Calculated properties

CuK2Sb in Cmcm, no. 63
functional: HSE
modulus of rigidity (Hill average): 8.92 GPa
Young's modulus E in the Hill approximation: 23.03 GPa
Poisson's ratio from the Hill-averaged bulk and shear moduli: 0.290
longitudinal sound speed in the polycrystalline material: 3.021 km/s
transverse elastic wave velocity in the polycrystal: 1.641 km/s
Debye temperature from elastic constants: 169.9 K